DFT results

r2SCAN predicts that FeRuNi2Au4 (P4mm) (1 + 1 superlattice) (remark: doubtful: the cells may be in different spin or electronic states, so their differences needn't come from the stated change) has a net moment of 0.8 μB per atom.
rSCAN predicts that GaBiS (C2/m) (remark: doubtful: it includes the strain energy of another functional's geometry) has an energy of formation of -0.4 eV per atom.
PBEsol predicts that MgYCuAsP (P3m1) (2 + 2 superlattice) has a Poisson's ratio (Hill average) of 0.264, a longitudinal speed of sound in a polycrystal of 5.385 km/s, a transverse speed of sound in a polycrystal of 3.052 km/s and an elastic Debye temperature of 377.2 K.
PBEsol gives MoCr2 (Fd-3m) a volume of 13 Å³ per atom.
MACE-MPA-0 (machine-learned potential) gives CrMoB (P4/mbm) (1 + 1 superlattice) an energy of formation of -0.3 eV per atom.
HISS+SOC predicts that WV2Re2Al (Imm2) (1 + 1 superlattice) has a density of states within about 0.4 eV of the Fermi level of 0.383 states/eV per atom.
r2SCAN gives HfZrCu2Ga2 (P-3m1) (1 + 1 superlattice) a density of 9.136 g/cm³, a mean distance to the nearest neighbour of 2.572 Å, a lattice constant a of 4.190 Å, a lattice constant c of 6.410 Å, a mean distance from Hf to its 14 nearest neighbours of 2.909 Å and a mean distance from Zr to its 14 nearest neighbours of 2.983 Å.
r2SCAN predicts that SrCo2Ga (Pmmn) has a net moment of 0.7 μB per atom.
BEEF-vdW gives AuCu2 (Cmcm) a density of states within about 0.4 eV of the Fermi level of 0.280 states/eV per atom.
SCAN+rVV10 predicts that t-lanthanum vanadate (remark: doubtful: it includes the strain energy of another functional's geometry) has an energy of formation of -3.4 eV per atom.
PBEsol gives Hf2MnIr (Fm-3m) a density of states within about 0.4 eV of the Fermi level of 0.408 states/eV per atom.
PET-MAD-S 1.6 (machine-learned potential) gives Hf2V4AsP (Amm2) (1 + 1 superlattice) an energy of formation of -0.7 eV per atom.
PBEsol gives Zr2Cu2SiGeP2 (P-4m2) (1 + 1 superlattice) an energy of formation of -0.8 eV per atom.
MACE-MPA-0 (machine-learned potential) gives Co6Al5Ge (Cmmm) a shear modulus (Hill average) of 105.3 GPa, a Young's modulus (Hill average) of 267.6 GPa, a Poisson's ratio (Hill average) of 0.270, a longitudinal speed of sound in a polycrystal of 7.066 km/s, a transverse speed of sound in a polycrystal of 3.963 km/s and an elastic Debye temperature of 580.4 K.
r2SCAN gives Hf3Zr3PtPd (R-3) (2 + 2 superlattice) a density of states within about 0.4 eV of the Fermi level of 0.979 states/eV per atom.
PET-MAD-S 1.6 (machine-learned potential) gives Ba2PtCuBiSb (P3m1) (2 + 2 superlattice) a bulk modulus of 51 GPa.